[r2SCAN+rVV10] 5-cation-layer unsupported (011) slab of polar Pmn2_1 HfO2, indexed on a 3.4 × 5.1 × 3.8 Å cell, with 1 × (F⁻ added on the positive face and O replaced by F on the negative face) per 43 Å² cell (remark: not checked against measurements; it may have no barrier to the lower form; only metastable; the k-mesh can miss a band edge): EA (bulk band edge, positive polar face) = 4.18 eV, electron affinity from the bulk CBM at the negative polar surface = 3.77 eV
[PBEsol + transition-state theory with r2SCAN vibrations] vacant Ni site at the Al-terminated (111) facet of NiAl (structure type CsCl), ideal cut, lowest-energy termination (remark: the same calculation in r2SCAN missed its lab check on pure metals' adatoms; this ideal face wouldn't be stable in equilibrium): log10 of the defect diffusivity in cm²/s at 300 °C = -17.7, log10 of the surface diffusion coefficient for mass transport times layer thickness, δD_s in cm³/s, at 100 °C for the stoichiometric crystal = -48.0, log10 of the surface diffusion coefficient for mass transport times layer thickness, δD_s in cm³/s, at 300 °C for the stoichiometric crystal = -34.0, log10 of the surface diffusion coefficient for mass transport times layer thickness, δD_s in cm³/s, at 400 °C for the stoichiometric crystal = -30.2
[B3LYP-D4/C-PCM with no outer waters] aqueous [Hf(C2H4NO2)(OH)5]²⁻, pentagonal bipyramidal, singlet, ligand bound by 1 amine N and 1 carboxyl O; ligand, in any protonation state: glycinate: bond distance d(O–H) for the H with the most positive atomic charge = 0.966 angstrom, zero-point vibrational energy (ZPVE) = 346.2 kJ/mol, CN(Hf) = 7
[r2SCAN+rVV10] ZrO2:Sr (Pca2₁, 3.12% cation-site substitution, 1.56% of O sites vacant for charge balance), (111) film at +1% biaxial strain, one quasi-random Zr31SrO63 cell, uniform polarization reversal through the tetragonal structure (remark: not checked against measurements): ferroelectric switching barrier = 30.3 meV per formula unit, ΔE between final and initial polarization states, E_final − E_initial, with dopants kept on their original sites = 20.9 meV per formula unit, c-axis spontaneous polarization, half the polarization change on switching = 45.6 μC cm⁻², spontaneous polarization in the film thickness direction = 26.2 μC cm⁻²
[r2SCAN+rVV10//rev-vdW-DF2] atomic N adsorbed on Si-terminated hexagonal MoSi2(10-11) (remark: the same calculation in rev-vdW-DF2 missed its lab check): formation energy relative to NH3(g) and H2(g) = 0.50 eV
[PBE0-D3(BJ)//ωB97X-D3(BJ)] gas-phase reaction e + Re(OH) → Re⁺ + OH + 2e (remark: not checked against measurements; includes a large, rough spin-orbit shift): 0 K thermochemical limit for the reaction = 11.10 eV
[r²SCAN] RhSi (space group P213), free-standing 0.81 nm thick (111) film, 12 atomic layers, unlike faces with the top one Rh-terminated and cut 0.81 Å above the next Si layer, 300 K, current along [10-1] (remark: not checked against measurements; very sensitive to the Fermi level): ballistic conductance per unit width for a Fermi level shift of -0.2 eV = 2.64 G₀/nm, ballistic conductance per unit width for a Fermi level shift of -0.1 eV = 3.75 G₀/nm, ballistic conductance per unit width for a Fermi level shift of +0.1 eV = 1.31 G₀/nm, ballistic conductance per unit width for a Fermi level shift of +0.2 eV = 0.0780 G₀/nm
[r²SCAN] Cu_Ga with added H near the a-Al2O3/a-InGaZnO4 interface, 1.9 Å into the amorphous InGaZnO4 from interface 1 (remark: one site in one model; an unsure charge correction; includes a wider rearrangement of the stack; not checked against measurements): binding energy (positive if bound) relative to interstitial H 4.7 Å into the amorphous InGaZnO4, Fermi level at the CBM of amorphous InGaZnO4 = 0.23 eV
[ωB97M-V//ωB97X-D3(BJ)] cleavage of the W(OH)–OH bond in gas-phase W(OH)2 (remark: not checked against measurements; a ground state's spin is unsure): BDE at 0 K = 5.44 eV
[r2SCAN+rVV10//rev-vdW-DF2] surface reaction Ir(CH2CHCH2)(CH2CHCH)_ads → Ir(CH2CHCH2)_ads + CH2CHCH_ads at the Al/Ir-terminated (110) surface of IrAl (remark: the same calculation in rev-vdW-DF2 missed its lab check): Ea from the adsorbed reactant = 1.39 eV
[r2SCAN+rVV10] amorphous SiO2 film surface with an areal OH density of 4.1/nm², reaction O-H* + HfCp(NMe2)3 → O-Hf(C5H5)(NMe2)2* + HNMe2 (HfCp(NMe2)3 = (cyclopentadienyl)tris(dimethylamido)hafnium) at a full inhibitor layer of butyl(dimethylamino)dimethylsilane (bound by SiMe2(nBu)(NMe2) + H* → SiC6H15* + C2H7N; 2.1 per nm²), 1.45 nm² cell (remark: not checked against measurements; one patch of a glass that a learned potential made; the separated products may be too high; the slab has a lower form): reaction energy from the separated reactants to the separated products = -0.67 eV
[rev-vdW-DF2//r2SCAN+rVV10] amorphous Si3N4 film surface with NH2 and NH site densities of 4.3 and 4.3 nm⁻², respectively, reaction Mo(PhEt)2 → Mo(PhEt)* + PhEt (Mo(PhEt)2 = bis(ethylbenzene)molybdenum), 1.16 nm² cell (remark: r2SCAN+rVV10 missed its lab check on barriers; a lower path may exist; crowded by its periodic images; from a constrained structure, not a true saddle; its edge-sharing tetrahedra may be unusually reactive; one patch of a glass that a learned potential made; the slab has a lower form): ETS − EIS, with the adsorbed state as initial state (IS) = 1.78 eV